Computed values

Pt growth on Pt(111) by thermal ALD with alternating pulses of Pt(acac)2 and HCHO (doses: 10 Pa for 2 s then 100 Pa for 10 s, with 5 s purges, acac: acetylacetonate) was studied in a mean-field microkinetic model on rev-vdW-DF2 (worse than guessing on published processes) (remark: this model missed its lab check; the model has no sink for the precursor's carbon, so any that stays limits growth; no growth of Pt, with solid C favoured; that may be false, as this functional puts deposition too far uphill), where its net Pt growth per cycle at 100 °C equals 0.00 atoms/nm².